Calculated properties

* Sr2Ag4ZnSn3 (space group C222), Ba substituting for Sr, 1 out of 6: PBEsol substitution energy -0.1 eV
* Li4IrO5 (space group I4/m), (110) facet, 9.4 Å thick: PBEsol electron work function 4.6 eV
* ThCr2Si2-type HoFe2Si2 (space group I4/mmm), (100) surface, 3.9 Å film: r²SCAN (remark: doubtful: the cell isn't fully relaxed) surface formation energy 1.9 J m⁻²
* Ca3Mg2Al (space group P2/m): HSEsol DOS near EF (about ±0.4 eV) 0.572 states/eV per atom
* antifluorite Mg2Ge (space group Fm-3m), (111) facet, 3.7 Å thick: HSE06@PBE theoretical bandgap 1.2 eV; vs expt.: bulk Mg2Ge (Fm-3m): band gap = 0.55 eV (polycrystal, thermal gap, extrapolated to 0 K)
* CsMo3Te3 (space group P63/m): SevenNet-l3i5+D3(BJ) (machine-learned potential) B0 27 GPa
* Cu2HgSnSSe3 (space group Cm), As substituting for Se (site 1 of 2), 1 out of 12: r²SCAN theoretical energy separation between the highest filled and lowest empty states 0.000 eV
* La2Cu4GeSbP2 (space group I212121): r²SCAN E_form -0.7 eV/atom
* Ba3Pd2Zn4 (space group C2/m): PET-OMat-S (machine-learned potential) Voigt–Reuss–Hill shear modulus 11.32 GPa, aggregate Young's modulus Y (VRH) 30.54 GPa, Voigt-Reuss-Hill Poisson ratio ν_VRH 0.348, aggregate compressional wave velocity VP 2.887 km/s, transverse elastic wave velocity in the polycrystal 1.392 km/s, Debye temperature from elastic constants 153.4 K
* Ba6Pt2PdAu (space group R3), neutral Pd-on-Pt antisite defect (site 1 of 2), 30 atoms per supercell, pure elements as reference: PBEsol formation energy E_f 0.5 eV
* Al2B3P4As (space group R3m): DD-RSH-CAM theoretical largest eigenvalue gap in the neighborhood of the Fermi level 1.171 eV, theoretical energy separation between the highest filled and lowest empty states 1.171 eV
* YSc2N3 (space group P21/m): MACE-MPA-0 (machine-learned potential) (remark: without LO-TO splitting) highest Γ-point phonon frequency 622 cm^-1
* Rb4MoS4 (space group P-43m): HSEsol theoretical energy separation between the highest filled and lowest empty states 1.529 eV, maximum spin magnetic moment on a single atom 1.509 μB
* Zr6RuIn (space group R-3), (10-10) facet, 9.3 Å thick: GAM (remark: doubtful: it includes the strain energy of another functional's geometry) surface formation energy 2.0 J m⁻²
* MnFePd2Ni4 (space group Pmm2): PBEsol+DMFT largest persistent d-electron local moment in the paramagnet 3.723 μB, maximum instantaneous local moment of a d shell 3.852 μB
* TiIrCoSi (space group F-43m), (110) surface, 6.3 Å film: r²SCAN (remark: not the ground state) electron work function 4.5 eV
* ScSb (space group P63/mmc), (11-20) facet, 6.1 Å thick: WC electron work function 4.1 eV
* LaY3O6 (space group R3), Hf substituting for La, 1 out of 4: r²SCAN net spin magnetisation per cell 1 μB, maximum spin magnetic moment on a single atom 0.199 μB
* Ta3Ru (space group Fm-3m), (110) facet, 6.8 Å thick: r²SCAN+SOC electron work function 4.6 eV
* TaGeSb (space group P4/nmm), (100) surface, 11.1 Å film: HSE06 (remark: doubtful: it includes the strain energy of another functional's geometry) surface formation energy 1.6 J m⁻²
* Sn4GeSi3 (space group P1), neutral Sn-site vacancy (next to 2 Si and 2 Sn), 32 atoms per supercell, pure elements as reference: HSE06 (remark: doubtful: it includes the strain energy of another functional's geometry) formation energy E_f 1.8 eV
* NbSi2C3 (space group Cm), B substituting for C (next to 2 Nb and 2 Si), 1 out of 15: TM substitution energy 0.6 eV
* BaAuIn2Si (space group I4mm), (100) facet, 4.6 Å thick: PBEsol electron work function 3.7 eV
* In2Ga3AsSb4 (space group R3m), (11-20) facet, 4.4 Å thick: LDA conduction band minimum below the vacuum level 3.9 eV
* Zr3NbC2N2 (space group P-6m2): r²SCAN+D3(BJ) volume per atom 12 Å³/atom
* YScInN3 (space group Imm2), neutral In-site vacancy, 30 atoms per supercell, pure elements as reference: r²SCAN (remark: doubtful: it includes the strain energy of another functional's geometry) formation energy E_f 5.3 eV
* Ti3Nb13 (space group Amm2), Ta substituting for Nb (site 3 of 7), 1 in 26: PBEsol substitution energy 0.0 eV
* TiNb2Cu12 (space group I4/m): HSE06 (remark: doubtful: it includes the strain energy of another functional's geometry) E_form 0.1 eV/atom
* TlAu3O6 (space group C2/m), two-dimensional crystal, 1L: GW (G₀W₀@r²SCAN) theoretical direct band gap 4.132 eV
* Ag2In, (101) slab, slab thickness ca. 8 Å, Miller indices {610} in the underlying cubic lattice, Sn substitution at the outermost In positions: BEEF-vdW electron work function 4.5 eV
* Ba4AuGa (space group P4/mmm): r²SCAN DOS near EF (about ±0.4 eV) 0.943 states/eV per atom
* Ge3S2I2 (space group C2/m), two-dimensional crystal, 1L: r²SCAN+rVV10 (remark: doubtful) mh* (harmonic average over directions) 0.124 m_e